{"formula": "Ir9NiCr2", "sg": "P4/mmm", "xc": "r²SCAN", "elastic shear modulus [GPa]": 199, "modulus of elasticity [GPa]": 492, "transverse contraction ratio": 0.24, "crystal density [g/cc]": 19.1, "incompressibility K [GPa]": 312, "universal anisotropy": 0.29}
{"formula": "Hf2Sc3MgN6", "sg": "C2/m", "xc": "r²SCAN", "elastic shear modulus [GPa]": 173, "modulus of elasticity [GPa]": 413, "transverse contraction ratio": 0.19, "crystal density [g/cc]": 7.34, "incompressibility K [GPa]": 224, "universal anisotropy": 0.01}
{"formula": "Zr4Cu3P8", "sg": "P-4m2", "xc": "r²SCAN", "elastic shear modulus [GPa]": 74.3, "modulus of elasticity [GPa]": 189, "transverse contraction ratio": 0.27, "crystal density [g/cc]": 5.66, "incompressibility K [GPa]": 136, "universal anisotropy": 0.10}
{"formula": "CrAu7", "sg": "Fm-3m", "xc": "r²SCAN", "elastic shear modulus [GPa]": 25.8, "modulus of elasticity [GPa]": 73.2, "transverse contraction ratio": 0.42, "crystal density [g/cc]": 17.1, "incompressibility K [GPa]": 146, "universal anisotropy": 0.96}